Li₂AlGaI₈ (C2, #5); HSE06 (remark: doubtful: it includes the strain energy of another functional's geometry); mixing energy relative to LiGaI₄ and LiAlI₄ in the I4̄ structure 0.025 meV/atom